Computed values

CaMg<sub>7</sub>WO<sub>4</sub>(SO<sub>4</sub>)<sub>7</sub> [P1]
functional: r2SCAN0
V/N: 11.5 A^3/atom

Pd<sub>8</sub>H<sub>7</sub> [Fm-3m]
functional: DFT-r2SCAN
V/N: 9.1 A^3/atom

BiCu<sub>3</sub>Mg<sub>2</sub>O<sub>6</sub> [C2/m]
functional: DFT-HSE06
V/N: 12.5 A^3/atom

Ca6CoVN6 [R3]
functional: DFT-r2SCAN
V/N: 15.5 A^3/atom

Li<sub>6</sub>Ba<sub>8</sub>Ca<sub>2</sub>NF<sub>23</sub> [I4/mmm]
functional: DFT-r2SCAN
V/N: 13.9 A^3/atom

Mg<sub>4</sub>Ni<sub>3</sub>O<sub>8</sub> [I4/mmm]
functional: DFT-HSE06
V/N: 9.5 A^3/atom

PbV2O7 [Pa-3]
functional: r2SCAN+U
V/N: 18.0 A^3/atom

NiPt2Te3 [C2/m]
functional: DFT-r2SCAN
V/N: 23.7 A^3/atom

TlSc<sub>23</sub>Se<sub>24</sub>S<sub>24</sub> [P1]
functional: DFT-r2SCAN
V/N: 21.7 A^3/atom

Nb4SbO8(PO4)3 [P-4]
functional: rev-vdW-DF2
V/N: 12.3 A^3/atom

TaRh<sub>6</sub>Ga<sub>5</sub> [Cmmm]
functional: DFT-r2SCAN
V/N: 14.0 A^3/atom

ReCo<sub>3</sub>Ni<sub>2</sub> [P-62m]
functional: DFT-r2SCAN
V/N: 11.3 A^3/atom

Y<sub>3</sub>BiS<sub>6</sub> [P2<sub>1</sub>/m]
functional: DFT-HSE06
V/N: 23.9 A^3/atom

Ca8Al3 [P1]
functional: DFT-r2SCAN
V/N: 32.1 A^3/atom

Na<sub>2</sub>ScInS<sub>4</sub> [P2/m]
functional: DFT-r2SCAN
V/N: 20.6 A^3/atom

Mn<sub>2</sub>Co<sub>6</sub>Al<sub>7</sub>Pb [P4/nmm]
functional: DFT-r2SCAN
V/N: 13.2 A^3/atom